DFT results

We ran DFT (PBEsol) on Mn2Co21B6 (Fm-3m) (-0.75% biaxial strain in the (001) plane) and found that its electronic density of states near the Fermi level (within about 0.4 eV) is 1.219 states/eV per atom, its DOS spin polarization near E$_F$ is -18.04 %, its largest on-site spin moment is 2.271 μ_B, its elastic strain energy is 1.323 meV per atom and its direction-averaged in-plane stress σ$_{ip}$ (positive for tension) is -3.207 GPa. When HgTaNi2 (P4/mmm) is calculated with HSE06 hybrid DFT, the min. optical phonon freq. at Γ (imag. as negative) is 72.11 1/cm. When Ta$_4$CoNi (Cccm, no. 66) is calculated with EAM (force field), the G$_{VRH}$ is 50.10 GPa, the VRH-averaged elastic modulus E is 136.3 GPa, the maximum zone-centre phonon frequency ω$_{max}$ of the modelled cell is 302.8 1/cm, the E − E(Cmme ordering) is 0.313 meV per atom, the Poisson's ratio (Hill) is 0.361 and the isotropic aggregate V$_P$ is 3.922 km/s. When LiLa$_2$RuO$_6$ (C2/m, no. 12) is calculated with r2SCAN meta-GGA (remark: doubtful), the electron effective mass is 1.22 m0. When Pb3CdSe4 (Amm2) is calculated with DFT-LDA (remark: doubtful: it includes the strain energy of another functional's geometry), the heat of formation is -0.4 eV per atom. We ran r2SCAN meta-GGA on CsSbF$_4$ (cesium tetrafluoroantimonate) (C2, no. 5) and found that its density is 4.223 g/cc, its ⟨d$_{NN}$⟩ is 2.162 Å, its lattice parameter along the a axis is 7.972 Å, its lattice parameter b is 4.954 Å, its unit-cell parameter c is 6.852 Å and its cell angle beta (conventional cell) is 106.0 °. We ran SOGGA on Zr$_4$ZnCdS (P$\bar{1}$, no. 2) (remark: doubtful: it includes the strain energy of another functional's geometry) and found that its heat of formation is -0.6 eV per atom. We ran rVV10 on NbMn2Te6 (C2/m) and found that its mean bond length between the Mn site and its 6 nearest neighbours is 2.685 Å.